{"formula": "Se at the Σ5 (210)[001] symmetric tilt grain boundary in bcc Mo", "case": "substituting for Mo on the boundary plane, one solute atom per 0.89 nm²", "xc": "r2SCAN", "remark": "this method missed its lab check", "solute binding energy relative to a substitutional site in bulk Mo, negative if bound [eV]": -1.72}